W3Mo3Ni2 [P4mm]
functional: EAM (force field)
remark: without LO-TO splitting
highest Γ-point phonon frequency: 195 cm^-1

Pt2Pd2Fe5 [C2/m]
functional: EAM (force field)
remark: without LO-TO splitting
highest Γ-point phonon frequency: 247 cm^-1

CaCuBi [P63mc]
functional: SOGGA
remark: without LO-TO splitting
highest Γ-point phonon frequency: 229 cm^-1

Ti2Ag5 [R-3m]
functional: EAM (force field)
remark: without LO-TO splitting
highest Γ-point phonon frequency: 257 cm^-1

InGaAl2BAs5 [Cm]
functional: PET-OMAD-S (machine-learned potential)
remark: without LO-TO splitting
highest Γ-point phonon frequency: 579 cm^-1

Ta8In [I4/mmm]
functional: PET-OMat-S (machine-learned potential)
remark: without LO-TO splitting
highest Γ-point phonon frequency: 168 cm^-1

CuAl3P2Te2 [P-4m2]
functional: PBEsol+U+SOC
remark: without LO-TO splitting
highest Γ-point phonon frequency: 416 cm^-1

C8H9NSe [P-1]
functional: HSE06+D3(BJ)
remark: doubtful: the cell isn't fully relaxed; without LO-TO splitting
highest Γ-point phonon frequency: 3269 cm^-1

W4Ta3ReSn4 [Amm2]
functional: PET-OMat-S (machine-learned potential)
remark: without LO-TO splitting
highest Γ-point phonon frequency: 193 cm^-1

CoAu2In2 [P-3m1]
functional: PET-OMat-S (machine-learned potential)
remark: without LO-TO splitting
highest Γ-point phonon frequency: 141 cm^-1

SrY2Cl8 [P4/mmm]
functional: SevenNet-l3i5 (machine-learned potential)
remark: without LO-TO splitting
highest Γ-point phonon frequency: 252 cm^-1

CuPt-ordered Ga2PAs [R3m]
functional: GFN1-xTB (tight binding)
remark: without LO-TO splitting
highest Γ-point phonon frequency: 303 cm^-1

Sn2GeS6 [P-3m1]
functional: rev-vdW-DF2
remark: without LO-TO splitting
highest Γ-point phonon frequency: 360 cm^-1

Ru3Ga2B2 [Cmmm]
functional: PET-MAD-S 1.6 (machine-learned potential)
remark: without LO-TO splitting
highest Γ-point phonon frequency: 825 cm^-1

IrCo12Ga3 [P4/mmm]
functional: SevenNet-0 (machine-learned potential)
remark: without LO-TO splitting
highest Γ-point phonon frequency: 231 cm^-1

WZnGa2 [I-4m2]
functional: SevenNet-0 (machine-learned potential)
remark: without LO-TO splitting
highest Γ-point phonon frequency: 197 cm^-1